## Sr2Pt (Fm-3m)
r2SCAN results
elastic constant (C11): 85.5 GPa
elastic constant (C12): 13.9 GPa
elastic constant (C44): 7.2 GPa

## ε-HfH2 (I4/mmm)
r2SCAN results
bulk modulus: 154 GPa

## TlCuCoCl5 (P1)
r2SCAN+U+rVV10 results
distance to the next valence band of its spin: 0.02 eV

## LiSr2ReN4 (P21/m)
r2SCAN results
elastic constant (C11): 184 GPa
elastic constant (C12): 41.1 GPa
elastic constant (C13): 57.2 GPa
elastic constant (C22): 165 GPa
elastic constant (C23): 36.5 GPa
elastic constant (C33): 134 GPa